First-principles data

crystal & case & functional & remark & binding energy of the Ir 4f7/2 photoemission line (zero at the Fermi level, calibrated using one measured line) [eV] & Ir 4f7/2 BE shift from the substrate signal [eV] & Ir 4f7/2 BE shift from the substrate line (initial-state part only) [eV] & screening component of the substrate-referenced iridium 4f7/2 binding-energy shift [eV] \\
\hline
Ir(111) (clean surface) & surface Ir atom (bonded to 9 Ir, and to Cl of the adsorbate; level with the adsorbate-free surface's top heavy atom; one of 6 alike) beside reacted PCl3 (split into ClP (on Ir) and 2 × Cl (on Ir)), coverage 0.98 per nm² & r²SCAN ΔSCF on r²SCAN+rVV10 geometries & its lab check passed, but had no case like this; other products may be lower & 60.50 & -0.31 & -0.31 & 0.00 \\